DFT results

At the r²SCAN level, tin-119 Mössbauer spectra of tetragonal Ba5Pt2Sn (No. 140) shows an isomer shift against CaSnO3 or SnO2 (Sn) of 1.94 mm/s, a quadrupole splitting (Sn) of 0.18 mm/s, a field gradient Vzz (Sn) of -2.16 ×10²¹ V/m² and a field gradient's asymmetry (Sn) of 0.00.
At the r²SCAN level, tin-119 Mössbauer spectra of monoclinic Ca4PdSn (No. 15) shows an isomer shift against CaSnO3 or SnO2 (Sn) of 1.91 mm/s, a quadrupole splitting (Sn) of -1.20 mm/s, a field gradient Vzz (Sn) of 14.5 ×10²¹ V/m² and a field gradient's asymmetry (Sn) of 0.01.